bare Mo(110), band of the symmetric Mo-C stretch of CH2 bonded to C and two Mo (mixed with the skeletal bend at CH2 bonded to C and three Mo; one mode per cell) at the reacting site after the step Et* → CH2=CH2* + H* (earlier: Et is adsorbed alone), 1.1 nm² cell by PBEsol (remark: the product may have lower forms) → mean length of the stretching bonds 2.191 Å
bare ruthenium (0001) substrate, band of the symmetric C-H stretch of CH3 bonded to N (3 modes per cell) at the reacting site after the step Ta(NMe2)5 → Ta(NMe2)4* + NMe2*, supercell cross-section 1.0 nm² by rev-vdW-DF2 (remark: the product may have lower forms) → mean length of the stretching bonds 1.112 Å
SiO₂(101) (α-cristobalite, 4.9 single silanols/nm²), band of the antisymmetric Hf-Cl stretch of Cl bonded to Hf (one mode per cell) at the reacting site after the step Mg-O-H* + HfCl4 → Mg-O-HfCl3* + HCl (earlier: MgCp2 binds at O-H and loses Cp as CpH, then H2O replaces the grafted group's Cp with OH, releasing CpH), supercell cross-section 1.6 nm² by r2SCAN+rVV10 (remark: the product may have lower forms) → mean length of the stretching bonds 2.333 Å, Cartesian force constant between the bond's two atoms (along the bond) 15.2 eV/Å²
amorphous InGaZnO₄ with a surface OH density of 6.9 nm⁻², band of the O-H stretch of hydrogen-bonded OH bonded to Ga and In (the lower in wavenumber of 2 such; one mode per cell) at the reacting site before the step O-SiH2(NEt2)* + H2O → O-SiH2(OH)* + HNEt2 (earlier: SiH2(NEt2)2 binds at O-H and loses NEt2 as HNEt2), supercell cross-section 1.2 nm² by rev-vdW-DF2 (remark: one small patch, and a learned potential made the glass) → mean length of the stretching bonds 1.002 Å
(0001) face of beta-Si₃N₄ carrying 6.0 NH₂ sites and 6.0 NH sites per nm², band of the symmetric Si-C stretch of CH3 bonded to Si (mixed with the symmetric Si-N stretch of NH bonded to two Si; 2 modes per cell) at the reacting site after the step N-H* + SiMe3(NMe2) → N-SiMe2(NMe2)* + CH4, supercell cross-section 1.5 nm² by r2SCAN+rVV10 (remark: the product may have lower forms) → mean length of the stretching bonds 1.871 Å, Cartesian force constant between the bond's two atoms (along the bond) 14.4 eV/Å², share of the named motion in the band 29 %
hydroxyl-covered (0001) face of alpha-Al₂O₃ with 15.3 bridged OH groups/nm², band of the antisymmetric Si-C stretch of CH3 bonded to Si (mixed with the Al-O stretch of OH bonded to two Al; 2 modes per cell) at the reacting site before the step O-SiMe3* + Al2Me6 → O-Al2Me5* + SiMe4 (earlier: SiMe3(NMe2) binds at O-H and loses NMe2 as HNMe2), supercell cross-section 1.4 nm² by PBEsol → mean length of the stretching bonds 1.885 Å
clean Si(001)-(2×1) surface, band of the symmetric C-H stretch of CH3 bonded to Ge (one mode per cell) at the reacting site after the step GeH3CH3(g) → GeH2CH3* + H* (at the two atoms of one dimer (bare Si and bare Si)), supercell cross-section 2.4 nm² by PBEsol (remark: the product may have lower forms) → mean length of the stretching bonds 1.102 Å
OH-covered monoclinic HfO₂(1̄11) (2.3 terminal OH nm⁻², 2.3 bridging OH nm⁻²), band of the O-H stretch of OH bonded to Hf (one mode per cell) at the reacting site before the step O-H* + O-MoO2Cl* → (O)2MoO2* + HCl (earlier: MoO2Cl2 binds at O-H and loses Cl as HCl), supercell cross-section 1.3 nm² by r2SCAN+rVV10 (remark: other bonds also changed, which the equation doesn't show) → mean length of the stretching bonds 0.961 Å, Cartesian force constant between the bond's two atoms (along the bond) 49.8 eV/Å²
clean InP(110), band of the Hf-Cl stretch of Cl bonded to Hf (one mode per cell) at the reacting site after the step HfCl4 → HfCl3* + Cl*, supercell cross-section 1.5 nm² by rev-vdW-DF2 (remark: the product may have lower forms) → mean length of the stretching bonds 2.296 Å
(2×1)-reconstructed Si₀.₂₅Ge₀.₇₅(001) surface terminated with hydrogen except at the reaction site, band of the antisymmetric Si-B stretch of BH2 bonded to two Si (mixed with the motion of the slab's own bonds; one mode per cell) at the reacting site after the step B2H6(g) → BH3* + BH3(g) (at the two atoms of one dimer (bare Si and bare Si)), supercell cross-section 2.5 nm² by rev-vdW-DF2 (remark: the product may have lower forms) → mean length of the stretching bonds 2.247 Å